an O vacancy near the interface of SiO2 on 4H-SiC(11-20), 1.7 Å into the amorphous SiO2 from interface 2, at a site bonded to 2 Si
functional: DFT (r2SCAN)
remark: one site in one model; one charge is only metastable; the same calculation in HSE06 missed its lab check
transition level above valence band of 4H-SiC (0/-1): 2.94 eV